First-principles data

crystal & space group & system & theory & remark & NQCC of ¹¹⁵In [MHz] & atomic spin population (Voronoi partitioning) [electrons] \\
\hline
bixbyite In2O3 & Ia-3 & Y on In's site, charge +1, spin 1/2, on the In site with 6 O at a mean 2.19 Å, about C2 symmetry, nucleus: In with 6 O at 2.16 to 2.24 Å, 2.24 Å from the atom with the most spin, mean of 2 alike & PBEsol on HSE06 geometries & - & 145 & -0.003 \\
InGaZnO₄ & P2/m & oxygen self-interstitial (Oᵢ), Ga and Zn ordered in rows, charge -1, spin 1/2, about Cs symmetry, nucleus: In with 6 O at 2.12 to 2.24 Å, 5.96 Å from the atom with the most spin, mean of 2 alike & PBEsol on HSE06 geometries & this charge is never the stable one; the state is in doubt & 177 & 0.001 \\